Calculated properties

crystal, case, method, remark, "ε∞,aa", high-frequency relative permittivity ε∞ in the b direction, c-axis electronic dielectric constant
NaCl-type SrO with 2 Ba substituted for Sr per 16 formula units, "one quasi-random cell, stress-free, space group Fmmm, pseudocubic axes a ≤ b ≤ c", PBEsol on r2SCAN+rVV10 geometries, this method missed its lab check, 3.93, 3.93, 3.93
NaCl-type CaO with 2 Be substituted for Ca per 16 formula units, "one quasi-random supercell, stress: none, space group: P-1, pseudocubic axes: a ≤ b ≤ c", PBEsol, the same calculation in PBEsol on the r2SCAN+rVV10 structure missed its lab check, 3.69, 3.70, 3.69
perovskite CaTiO3 with 1 K for Ca and 1 Nb for Ti in 8 formula units, "one quasi-random cell, stress-free, space group P1, pseudocubic axes a ≤ b ≤ c", PBEsol, the same calculation in PBEsol on the r2SCAN+rVV10 structure missed its lab check, 6.16, 6.04, 6.06
NaCl-type CaO with 2 Zn substituted for Ca per 16 formula units, "one quasi-random cell, stress-free, space group Fmmm, pseudocubic axes a ≤ b ≤ c", LDA, the same calculation in PBEsol on the r2SCAN+rVV10 structure missed its lab check, 4.05, 4.05, 4.05